Simulation summary

[HSEsol] W3SeS5, sheet (remark: doubtful): electron affinity = 3.45 eV
[DFT (LDA)] K2S in Fm-3m, (111) surface, 16.6 Å film: surface energy = 0.23 J/m²